Computed values

## AuCu3 (space group No. 194), substitutional silver impurity at the copper site, 1 out of 18
DFT (LDA) results
D(E) averaged from about 0.4 eV below to about 0.4 eV above EF: 0.300 states/eV per atom

## Mg3Ag12Al (space group No. 123)
hybrid DFT (HSE06) results
D(E) averaged from about 0.4 eV below to about 0.4 eV above EF: 0.263 states/eV per atom